Computed values

cinnabar-type CdTe (P3121) was studied in r2SCAN+rVV10, where its calculated widest gap near the Fermi level equals 0.609 eV and its calculated gap between filled and empty levels equals 0.609 eV. In the lab, CdTe (phase not stated) shows a band gap of 1.5 eV (rounded value).
The (10-10) surface plane of SnHgS2 (P-3m1, No. 164) (12.6 Å film) was studied in HSE06, where its calculated band gap equals 0.6 eV.
Within PBEsol+DMFT, Ge substituting for Al in Ru2FeAl (P4/mmm) (1 in 8) is found to have a largest lasting moment of a d shell in the paramagnet of 2.408 μB and a largest instantaneous moment of a d shell of 2.691 μB.
A neutral missing antimony atom (V_Sb) (site 1 of 3) in In2GaAl3Sb6 (P1, No. 1) (36-atom cell, from the pure elements) was studied in HSE06 (remark: doubtful: it includes the strain energy of another functional's geometry), where its formation energy equals 3.4 eV.
Within MACE-MPA-0 (machine-learned potential), Mg2SbAsTe4Br2 (Cm, No. 8) is found to have a transverse speed of sound in a polycrystal of 1.466 km/s and an elastic Debye temperature of 150.2 K.
Within PBEsol+DMFT, the (010) surface plane of ZnVO3 (Cmcm, No. 63) (20.3 Å film) is found to have a calculated band gap of 1.3 eV.
Within AM05, antiperovskite Sc3InN is found to have a density of states within about 0.4 eV of the Fermi level of 0.451 states/eV per atom.
Within PBEsol, the (010) surface plane of GdO2 (C2/m, No. 12) (3.9 Å film) is found to have a calculated band gap of 2.5 eV.
Within r2SCAN, the (110) surface plane of Cu4Si (I4/m, No. 87) (7.9 Å film) is found to have a calculated band gap of 0.0 eV.
Within r2SCAN+SOC, the (110) surface plane of Lu3Ru2Ge3 (Cmcm, No. 63) (7.8 Å film) is found to have a density of states within about 0.2 eV of the Fermi level of 0.576 states/eV per atom.
ordered ZnSnAs1.5Sb0.5 (P1, No. 1) was studied in PBEsol, where its volume equals 26 Å³/atom.
Within PBEsol, B substituting for C (site 1 of 2) in Hf8C3N4 (C2/m) (1 in 6) is found to have a substitution energy of 0.9 eV.
Within PBEsol, the (010) surface plane of orthorhombic CoSe2 (11.4 Å film) is found to have a work function of 5.1 eV.
Within r2SCAN, the (100) surface plane of Sc4CNO2 (I4/mmm, No. 139) (4.5 Å film) is found to have a surface energy of 1.3 J/m2.
Within HSE06, aluminum incorporated on the tin sublattice (Al_Sn) (next to 3 S and 3 Te) in Pb3Sn2S2Te3 (Cm, No. 8) (1 in 6) (remark: doubtful: it includes the strain energy of another functional's geometry) is found to have a substitution energy of 0.0 eV.
Within HSE06, BaLaFeO4 (I4mm, No. 107) (remark: doubtful) is found to have a calculated band gap of 1.0 eV.